{"formula": "ZrFe5Si3", "sg": "P4/mmm", "case": "(001) surface", "xc": "RPBE", "ΔE_O (RPBE) [eV]": -1.204}